Simulation summary

* CuAuBa2 (space group Fm-3m): SevenNet-l3i5 (machine-learned potential) (remark: without LO-TO splitting) ω_max(Γ) 75 cm⁻¹